* ordered Al0.75Ga0.25N (I-42m, no. 121): DFT-PBEsol second-order elastic constant C44 171.9 GPa, Poisson's ratio νH in the Hill approximation 0.256, calculated Vickers hardness (empirical relation) 17.46 GPa, aggregate compressional wave velocity VP 9.374 km/s, isotropic aggregate VS 5.370 km/s, ΘD (elastic) 806.1 K